Task: estimate the LAK on r²SCAN geometries result for InAlP2 (P-4m2) with C on 12.5% of the Al sites (1.4×10²¹ cm⁻³) (ordered alloy, periodic array of neutral dopants, at the undoped r2SCAN lattice, site symmetry m, no spin-orbit coupling) (remark: not checked against measurements; another form is close in energy, and other methods may prefer it; the valence band edge is ill-defined).
Answer: computed average energy of the next-to-lowest minority-spin dopant-induced band in the gap, from the valence band edge 1.69 eV, computed bottom of the second-lowest minority-spin impurity band in the gap above the valence band edge 1.54 eV, computed upper edge of the second-lowest minority-spin in-gap impurity band relative to the VBM 1.75 eV, occupation fraction of the 2nd-lowest minority-spin gap-state band 0.0 %, C site projection of the second-lowest impurity band in the minority-spin gap 34 % and projection of the second-lowest minority-spin in-gap impurity band onto the atoms adjacent to C 20 %

Task: estimate the LAK on r²SCAN geometries result for heavily Cd-doped 4H-SiC (P6_3mc) with 6.25% substitution on the Si sublattice (3.0×10²¹ cm⁻³) (charge-neutral periodic doping, hexagonal site bonded to 4 carbon atoms, cell fixed to the undoped r2SCAN lattice, dopant site symmetry 3m, no spin-orbit interaction) (remark: not checked against measurements; another form is close in energy, and other methods may prefer it; the valence band edge is ill-defined).
Answer: computed average energy of the next-to-lowest minority-spin dopant-induced band in the gap, from the valence band edge 0.93 eV, computed bottom of the second-lowest minority-spin impurity band in the gap above the valence band edge 0.39 eV, computed upper edge of the second-lowest minority-spin in-gap impurity band relative to the VBM 1.27 eV, occupation fraction of the 2nd-lowest minority-spin gap-state band 5 %, Cd site projection of the second-lowest impurity band in the minority-spin gap 22 % and projection of the second-lowest minority-spin in-gap impurity band onto the atoms adjacent to Cd 58 %